With r²SCAN, we obtain for Rb<sub>2</sub>CdNiF<sub>6</sub> [Fm-3m] (remark: not the ground state) a length of lattice vector a of 8.463 Å.
With PBEsol, we obtain for GdNi<sub>4</sub>Ge [Cmmm] a length of lattice vector a of 4.989 Å, a lattice parameter b of 8.276 Å, a cell parameter along the c axis of 3.961 Å, a density ρ of 9.436 g/cc, a ⟨d<sub>NN</sub>⟩ of 2.471 Å and an average distance between Ge and its 8 nearest neighbours of 2.413 Å.
With r²SCAN, we obtain for Cd substituting for Hf in monoclinic HfO2 [P21/c] (12.5% Cd) a length of lattice vector a of 5.158 Å, a lattice parameter b of 5.212 Å, a cell parameter along the c axis of 5.306 Å, an avg. dopant–NN distance (7 neighbors) of 2.276 Å and a change in cell volume per atom of 1.726 %.
With PBEsol, we obtain for a (010) surface slab of Pd<sub>3</sub>Te<sub>2</sub> (~11 Å thick) a length of lattice vector a of 5.434 Å, a lattice parameter b of 6.481 Å, a ⟨d<sub>NN</sub>⟩ of 2.628 Å and a thickness excluding van der Waals radii of 8.820 Å.
Calculations on a lead-for-iron substitution (Pb<sub>Fe</sub>) (4-fold site) in magnetite (Fe<sub>3</sub>O<sub>4</sub>) [Fd-3m] (Pb doping level: 16.7%) with r²SCAN yield a length of lattice vector a of 8.690 Å, an avg. dopant–NN distance (4 neighbors) of 2.169 Å and a change in cell volume per atom of 8.727 %.
Calculations on a germanium-for-aluminum substitution (Ge<sub>Al</sub>) in SrNi<sub>3</sub>Al<sub>2</sub> [P6/mmm] (on 1 of 12 sublattice sites) with r²SCAN yield a length of lattice vector a of 5.395 Å, a cell parameter along the c axis of 3.745 Å, an avg. dopant–NN distance (6 neighbors) of 2.413 Å and a change in cell volume per atom of -0.120 %.
Calculations on a nickel-for-rhodium substitution (Ni<sub>Rh</sub>) in BaRh<sub>3</sub>B<sub>2</sub> [P6/mmm] (on 1 of 18 sublattice sites) with r²SCAN yield a length of lattice vector a of 5.730 Å, a cell parameter along the c axis of 2.957 Å, an avg. dopant–NN distance (4 neighbors) of 2.169 Å and a change in cell volume per atom of -0.592 %.
Calculations on a (101) surface slab of V<sub>6</sub>Ga<sub>2</sub>C (thickness ≈ 9 Å, indices referred to the ordered cell) with PBEsol yield a length of lattice vector a of 5.722 Å, a lattice parameter b of 8.939 Å, a ⟨d<sub>NN</sub>⟩ of 2.133 Å and a thickness excluding van der Waals radii of 7.404 Å.
Calculations on an antimony-for-molybdenum substitution (Sb<sub>Mo</sub>) (site 1 of 3) in WMo<sub>3</sub>SSe<sub>7</sub> [Pm] (on 1 of 12 sublattice sites) with r2SCAN+rVV10 yield a length of lattice vector a of 5.758 Å, a lattice parameter b of 3.328 Å, a cell parameter along the c axis of 12.98 Å, an avg. dopant–NN distance (6 neighbors) of 2.663 Å and a change in cell volume per atom of 1.841 %.
Calculations on a silicon-for-tin substitution (Si<sub>Sn</sub>) (5-fold site) in Sr<sub>4</sub>Sn<sub>4</sub>O<sub>11</sub> [Pm] (on 1 of 8 sublattice sites) with r²SCAN yield a length of lattice vector a of 5.888 Å, a lattice parameter b of 7.914 Å, a cell parameter along the c axis of 5.817 Å, an avg. dopant–NN distance (5 neighbors) of 1.906 Å and a change in cell volume per atom of 1.910 %.
Calculations on GaVO<sub>4</sub> [C2/m] with HSE06 yield a length of lattice vector a of 11.97 Å, a lattice parameter b of 3.599 Å, a cell parameter along the c axis of 6.623 Å, a density ρ of 4.504 g/cc, a ⟨d<sub>NN</sub>⟩ of 1.758 Å and an angle β between the conventional lattice vectors a and c of 107.4 °.
Calculations on Sn<sub>3</sub>PtS<sub>5</sub>Se<sub>3</sub> [P3m1] with r2SCAN+D3(BJ) yield a length of lattice vector a of 3.690 Å.
With r²SCAN, we obtain for Pb3Sn2SeTe4 [Cm] a length of lattice vector a of 7.833 Å, a lattice parameter b of 4.526 Å and a cell parameter along the c axis of 18.67 Å.
With r²SCAN, we obtain for Al substituting for Pt (site 2 of 2) in RhPt4Cu7 [P-3m1] (25% Al) a length of lattice vector a of 2.687 Å, a cell parameter along the c axis of 25.16 Å, an avg. dopant–NN distance (12 neighbors) of 2.626 Å and a change in cell volume per atom of -0.611 %.
Calculations on a cadmium-for-aluminum substitution (Cd<sub>Al</sub>) (13-fold site) in LaIr<sub>2</sub>PdAl<sub>4</sub> [R-3m] (on 1 of 16 sublattice sites) with r²SCAN yield a length of lattice vector a of 4.259 Å, a cell parameter along the c axis of 27.24 Å, an avg. dopant–NN distance (13 neighbors) of 2.848 Å and a change in cell volume per atom of 1.047 %.
With r²SCAN, we obtain for a gold-for-ruthenium substitution (Au<sub>Ru</sub>) in RuNi<sub>3</sub>Al<sub>4</sub> [Cmmm] (on 1 of 4 sublattice sites) a length of lattice vector a of 5.779 Å, a lattice parameter b of 8.285 Å, a cell parameter along the c axis of 4.124 Å, an avg. dopant–NN distance (14 neighbors) of 2.726 Å and a change in cell volume per atom of 1.340 %.
Calculations on a niobium-for-molybdenum substitution (Nb<sub>Mo</sub>) (site 1 of 2) in TaWMo<sub>2</sub>Se<sub>8</sub> [Cm] (on 1 of 4 sublattice sites) with r2SCAN+D3(BJ) yield a length of lattice vector a of 26.38 Å, a lattice parameter b of 3.361 Å, a cell parameter along the c axis of 5.826 Å, an avg. dopant–NN distance (6 neighbors) of 2.572 Å and a change in cell volume per atom of 0.821 %.
Calculations on K<sub>3</sub>YB<sub>2</sub>O<sub>6</sub> [Pnnm] with HSE06 yield a length of lattice vector a of 6.866 Å, a lattice parameter b of 9.339 Å and a cell parameter along the c axis of 5.525 Å.
With r²SCAN, we obtain for a zirconium-for-hafnium substitution (Zr<sub>Hf</sub>) in Ca<sub>3</sub>HfPd<sub>4</sub> [P4/mmm] (on 1 of 4 sublattice sites) a length of lattice vector a of 3.413 Å, a cell parameter along the c axis of 14.32 Å, an avg. dopant–NN distance (8 neighbors) of 2.828 Å and a change in cell volume per atom of 0.281 %.
Calculations on a ruthenium-for-titanium substitution (Ru<sub>Ti</sub>) in NiAs-type TiS (on 1 of 18 sublattice sites) with r²SCAN yield a length of lattice vector a of 3.280 Å, a cell parameter along the c axis of 6.358 Å, an avg. dopant–NN distance (6 neighbors) of 2.501 Å and a change in cell volume per atom of -0.106 %.
Calculations on a nickel-for-cobalt substitution (Ni<sub>Co</sub>) (next to 10 Co and 2 Hf) in HfCo<sub>8</sub> [I4/mmm] (on 1 of 24 sublattice sites) with PBEsol yield a length of lattice vector a of 7.571 Å, a cell parameter along the c axis of 3.569 Å, an avg. dopant–NN distance (12 neighbors) of 2.543 Å and a change in cell volume per atom of -0.030 %.
With r²SCAN, we obtain for a carbon-for-nitrogen substitution (C<sub>N</sub>) (site 1 of 3) in YScN<sub>2</sub> [C2] (on 1 of 24 sublattice sites) a length of lattice vector a of 5.785 Å, a lattice parameter b of 10.00 Å, a cell parameter along the c axis of 5.777 Å, an avg. dopant–NN distance (6 neighbors) of 2.381 Å and a change in cell volume per atom of 0.464 %.
Calculations on MnSnIn4S8 [R3m] with PBEsol (remark: not the ground state) yield a length of lattice vector a of 7.750 Å and a cell parameter along the c axis of 17.61 Å.
With r²SCAN, we obtain for YAu<sub>4</sub>Sn [P4/mmm] a length of lattice vector a of 3.707 Å and a cell parameter along the c axis of 8.964 Å.